Simulation summary

Sn2CaS3 [I4/mmm] was studied in DFT (PBEsol), where its energy of formation equals -1.0 eV per atom.